Within r2SCAN meta-GGA, CaY2Ge4O12 [Cmme] is found to have an electric field gradient V_zz at Ca of 6.01 ×10²¹ V/m², an asymmetry parameter of the electric field gradient at Ca of 0.32, a magnitude of the Ca quadrupole coupling constant of 5.93 MHz, a position of the highest-frequency peak in the calcium NQR spectrum of 1.26 MHz, an electric field gradient V_zz at Ge of -10.8 ×10²¹ V/m² and an asymmetry parameter of the electric field gradient at Ge of 0.51.
Within r2SCAN meta-GGA, ZrNi4As2 [P42/mnm] is found to have an electric field gradient V_zz at Zr of -2.78 ×10²¹ V/m², an asymmetry parameter of the electric field gradient at Zr of 0.14, a magnitude of the Zr quadrupole coupling constant of 11.8 MHz, a position of the highest-frequency peak in the zirconium NQR spectrum of 3.54 MHz, an electric field gradient V_zz at Ni of -1.73 ×10²¹ V/m² and an asymmetry parameter of the electric field gradient at Ni of 0.87.
LiMnGeO4 [Imma, #74] was studied in r2SCAN+U, where its electric field gradient V_zz at Li equals 0.083 ×10²¹ V/m², its asymmetry parameter of the electric field gradient at Li equals 0.45, its magnitude of the Li quadrupole coupling constant equals 0.081 MHz, its position of the highest-frequency peak in the lithium NQR spectrum equals 0.042 MHz, its electric field gradient V_zz at Mn equals -3.29 ×10²¹ V/m² and its asymmetry parameter of the electric field gradient at Mn equals 0.91.
RbBeInCl4 [P21/m] was studied in r2SCAN+rVV10, where its electric field gradient V_zz at Rb equals -2.56 ×10²¹ V/m², its asymmetry parameter of the electric field gradient at Rb equals 0.24, its magnitude of the Rb quadrupole coupling constant equals 8.27 MHz, its position of the highest-frequency peak in the rubidium NQR spectrum equals 4.18 MHz, its electric field gradient V_zz at Be equals -0.048 ×10²¹ V/m² and its asymmetry parameter of the electric field gradient at Be equals 0.56.